DFT-r2SCAN gives TlGaF4 (P4/mmm) (on the lattice of CsGaF4) (remark: doubtful: two programs disagree under PBEsol) a theoretical band gap of 4.8 eV. MACE-MPA-0 (machine-learned potential) gives TaNb6Zn (Pm-3) a formation enthalpy of 0.0 eV/atom. DFT-r2SCAN predicts that Mg8Cu2AlZn (P422) (-1% uniaxial strain along [001]) has an average DOS within approximately ±0.4 eV of the Fermi level of 0.344 states/eV per atom, a strain-induced change in total energy of 0.716 meV per atom and a uniaxial stress (+ tensile, − compressive) of -0.931 GPa. DFT-PBEsol predicts that In3NPSb (Cm, No. 8) has an average volume per atom of 24 Å3/atom. DFT-r2SCAN gives Na2LaBiTeS3 (Pm, No. 6) a frequency of the lowest Γ-point optical mode (negative values denote imaginary frequencies) of 49.20 cm⁻¹, an average ε∞ of 6.712 and a zero-frequency electronic refractive index (directional average) of 2.591. optB88-vdW predicts that CsCl-type RhIn (remark: without LO-TO splitting) has a highest-frequency Γ mode without LO–TO splitting of 160 cm⁻¹. DFT-PBEsol predicts that ScAgSeTe (R-3m) (remark: without LO-TO splitting) has a highest-frequency Γ mode without LO–TO splitting of 223 cm⁻¹. DFT-r2SCAN gives Co2GaGe (Fm-3m, No. 225) a frequency of the lowest Γ-point optical mode (negative values denote imaginary frequencies) of 194.4 cm⁻¹. DFT-PBEsol predicts that Ir5Pt3 (P4/mmm, No. 123) (at 2.5 gigapascals) has an average volume per atom of 14 Å3/atom. rVV10 gives Ge3Bi2S6 (R3m, No. 160) an average volume per atom of 24 Å3/atom. DFT-HSE06 predicts that Ir3RhIn4 (Im-3m, No. 229) (remark: doubtful: the cell and its end members may not have kept one structure) has a mixing energy relative to RhIn and IrIn in the Pm-3m structure of 0.240 meV per atom. DFT-PBEsol predicts that Ga2BiSb (P-4m2, No. 115) has a S-wave velocity of the polycrystalline material of 1.946 km/s and an elastic Debye temperature θD of 207.4 K. MACE-MPA-0 (machine-learned potential) gives CaScAs (P4/nmm) a frequency of the lowest Γ-point optical mode (negative values denote imaginary frequencies) of 92.49 cm⁻¹. HISS+SOC gives Cd4BeTe5 (R3m) a theoretical band gap of 1.7 eV. DFT-PBEsol gives CuZn2Al (I-4m2, No. 119) a frequency of the lowest Γ-point optical mode (negative values denote imaginary frequencies) of 134.1 cm⁻¹, a phonon-induced electrical resistivity parallel to the basal plane at 300 K of 5.719 micro-ohm cm, an e-ph resistivity at 300 K (I ∥ c) of 6.373 micro-ohm cm, an electron-phonon coupling parameter of 0.414 and an electron mean free path at 300 K of 12.64 nm. DFT-PBEsol predicts that WP (P63/mmc) (started as NiAs type) has a formation enthalpy of -0.4 eV/atom. PET-OMAD-S (machine-learned potential) gives Ca3Sr3As4P2 (P-62m, No. 189) a stiffness matrix element C44 of 29.53 GPa, a VRH Poisson's ratio of 0.269, a longitudinal sound speed in the polycrystalline material of 4.588 km/s, a S-wave velocity of the polycrystalline material of 2.579 km/s and an elastic Debye temperature θD of 285.2 K. DFT-PBEsol gives Mn2Ge (P63/mmc, No. 194) (+1.5% [0001]/[11-20] shear strain) an average DOS within approximately ±0.2 eV of the Fermi level of 0.936 states/eV per atom, a spin polarization around the Fermi energy of -19.74 %, a highest spin magnetic moment among all atomic sites of 2.164 μB, a strain-induced change in total energy of 0.243 meV per atom and a τ_shear of 0.461 GPa. HISS predicts that PdTe5 (P2/m, No. 10) has an average volume per atom of 29 Å3/atom. DFT-PBEsol gives NbRhPb (F-43m, No. 216) a bulk modulus B of 161 GPa. DFT-r2SCAN predicts that Ag2ZnGeS4 (Pc, No. 7) (remark: without LO-TO splitting) has a highest-frequency Γ mode without LO–TO splitting of 386 cm⁻¹. rMS-RPBEl gives Ta2WAl3 (R-3m, No. 166) a formation enthalpy of -0.1 eV/atom. HSE06+D3 gives Bi2Se2IBr (Pm, No. 6) (under uniaxial strain of +0.8% in the [001] direction) a first-shell I bond distance (max.) of 3.317 angstrom and an average strain perpendicular to the loading direction of -0.301 %. DFT-r2SCAN gives Cd2YBiO6 (R3, No. 146) a density of 7.388 g/cm3, an average distance from each atom to its closest neighbor of 2.146 angstrom, a cell length a of 5.688 angstrom, a cell length c of 14.89 angstrom and a mean bond length between the Cd site and its 6 nearest neighbours of 2.363 angstrom. DFT-PBEsol predicts that YSc3In2N6 (P3m1, No. 156) (ε_biax = +4.5% in the (10-10) plane) has a strain-induced change in total energy of 55.71 meV per atom and an average in-plane stress (tensile positive) of 14.92 GPa. DFT-HSE06 gives SiGe3O8 (P1, No. 1) a maximum zone-centre vibrational frequency of the computational cell of 1066 cm⁻¹ and a mixing energy relative to SiO2 and GeO2 in the I-4 structure of 6.896 meV per atom. HSE12s gives VSi (P213, No. 198) an average volume per atom of 13 Å3/atom. HSE12s predicts that Mn2B (I4/mcm) (at 8 GPa) has an average DOS within approximately ±0.2 eV of the Fermi level of 0.458 states/eV per atom. PET-MAD-S 1.6 (machine-learned potential) predicts that La2PtAu (R3m, No. 160) has a formation enthalpy of -1.0 eV/atom. DFT (LDA) gives Rb2KPdF6 (I4/m, No. 87) (remark: doubtful: it includes the strain energy of another functional's geometry) a formation enthalpy of -2.4 eV/atom. DFT-PBEsol predicts that zinc-blende beryllium selenide (ε_biax = +0.5% in the (001) plane) has a strain-induced change in total energy of 0.334 meV per atom and an average in-plane stress (tensile positive) of 0.689 GPa. BEEF-vdW gives RbNaTl2Si2 (P4mm) an average volume per atom of 32 Å3/atom.